{"compound": "ScGa₂AlN₄ (scandium gallium aluminum nitride)", "space_group": "P4mm", "method": "DFT (PBE)", "m_h* (harmonic average over directions) [m_0]": 0.319}
{"compound": "ZrSiC₂", "space_group": "P6₃mc", "method": "DFT (PBEsol)", "m_h* (harmonic average over directions) [m_0]": 0.682}
{"compound": "ZnPtO₃ (zinc platinum oxide)", "space_group": "Cmcm", "system": "at 4 GPa", "method": "RPBE", "remark": "doubtful", "m_h* (harmonic average over directions) [m_0]": 1.437}
{"compound": "Cd₅HgS₆ (cadmium mercury sulfide)", "space_group": "P3m1", "system": "+3.38% shear strain between [0001] and [11-20]", "method": "r2SCAN meta-GGA", "m_h* (harmonic average over directions) [m_0]": 0.371, "strain-induced change in total energy [meV per atom]": 1.307, "shear stress τ [GPa]": 0.480}
{"compound": "RbCdF₃ (rubidium cadmium fluoride)", "space_group": "Pm3̄m", "method": "DFT (PBE)", "remark": "doubtful", "m_h* (harmonic average over directions) [m_0]": 0.887}
{"compound": "BN", "space_group": "P6̄m2", "system": "+3% biaxial strain in the (0001) plane, other dimensions held", "method": "GLLB-SC", "remark": "doubtful", "m_h* (harmonic average over directions) [m_0]": 1.597}
{"compound": "Al4SnO8", "space_group": "C2/m", "system": "-0.75% biaxial strain in the (001) plane", "method": "DFT (PBEsol)", "m_h* (harmonic average over directions) [m_0]": 4.296, "strain-induced change in total energy [meV per atom]": 1.313, "direction-averaged in-plane stress σ_ip (positive for tension) [GPa]": -2.609}
{"compound": "CdGa₂O₄ (cadmium gallium oxide)", "space_group": "R3m", "method": "DFT (PBE)", "remark": "doubtful", "m_h* (harmonic average over directions) [m_0]": 2.431}
{"compound": "ZrGeO₄", "space_group": "I4̄m2", "method": "DFT (PBEsol)", "remark": "doubtful", "m_h* (harmonic average over directions) [m_0]": 5.237}
{"compound": "Ba₂GaPO₆", "space_group": "Pmm2", "method": "DFT (PBE)", "remark": "doubtful", "m_h* (harmonic average over directions) [m_0]": 2.752}
{"compound": "Ba2LaTaO6", "space_group": "C2/m", "system": "+2% biaxial strain in the (001) plane, other dimensions held", "method": "DFT (PBEsol)", "m_h* (harmonic average over directions) [m_0]": 1.874, "strain-induced change in total energy [meV per atom]": 10.20, "direction-averaged in-plane stress σ_ip (positive for tension) [GPa]": 5.181}
{"compound": "HfZr₂TiO₈ (hafnium zirconium titanium oxide)", "space_group": "I4̄2m", "system": "+1.5% uniaxial strain along [100]", "method": "mBJ", "m_h* (harmonic average over directions) [m_0]": 1.971}
{"compound": "LiBiCl₄ (lithium bismuth chloride)", "system": "ultrathin sheet", "method": "RPBE+D3", "m_h* (harmonic average over directions) [m_0]": 1.190}
{"compound": "In2ClI", "space_group": "Amm2", "system": "+1.5% uniaxial strain along [010]", "method": "rev-vdW-DF2", "m_h* (harmonic average over directions) [m_0]": 0.323, "strain-induced change in total energy [meV per atom]": 0.266, "applied uniaxial stress (σ > 0 for tension) [GPa]": 0.195}
{"compound": "ordered Ge₀.₅Si₀.₅O₂", "space_group": "P321", "system": "at 6 GPa", "method": "DFT (PBEsol)", "m_h* (harmonic average over directions) [m_0]": 1.893}
{"compound": "MgCd₃Zn₂S₆ (magnesium cadmium zinc sulfide)", "space_group": "P3m1", "method": "DFT-LDA", "m_h* (harmonic average over directions) [m_0]": 0.409}